Simulation summary

CsRb3AuSb in Cmcm | HSE06 | calculated band gap 0.85 eV
stannite Cu2HgSiTe4 in I-42m | r²SCAN+rVV10 | ΔH_f -0.13 eV/atom
ZrTiB2C in R3m | r2SCAN | volumetric mass density 5.57 g/cc | energy relative to competing phases 75 meV/atom | atomization energy per atom 7.07 eV/atom | electronic DOS g(E_F) 0.10 per eV per atom
Ca7TlIn2N2 in Cmmm | r²SCAN+rVV10 | volumetric mass density 4.24 g/cc | energy relative to competing phases 11 meV/atom | atomization energy per atom 3.54 eV/atom | electronic DOS g(E_F) 0.45 per eV per atom
AsTeI in C2/m | r²SCAN+rVV10 | m_h* along the heaviest direction 1.81 m_0 | splitting between the top two valence bands at the VBM 0.31 eV | closest approach in energy of the next band to the lowest conduction band in the vicinity of the CBM 0.96 eV | smallest separation ΔE_min to the next band for near-edge hole states 0.26 eV | mean effective mass m* of the heavier charge carrier 0.98 m_0 | electron–hole directional contrast 5.0
rock-salt ZnO | a calculation of effective masses (r²SCAN on HSE06's structure, without spin-orbit coupling) | minimum eigenvalue of the hole effective-mass tensor 0.95 m_0 | m_h* along the heaviest direction 0.95 m_0 | splitting between the top two valence bands at the VBM 0.00 eV | closest approach in energy of the next band to the lowest conduction band in the vicinity of the CBM 5.00 eV | smallest separation ΔE_min to the next band for near-edge hole states 0.00 eV [observed: ZnO (wurtzite, P63mc): hole mass = 0.59 m_e (single value)]
ordered ZnSn0.5Ge0.5As2 in I-4 | r2SCAN | volumetric mass density 5.40 g/cc | energy relative to competing phases 6 meV/atom
Ag2AlBS4 in I-4 | PBEsol | volumetric mass density 4.37 g/cc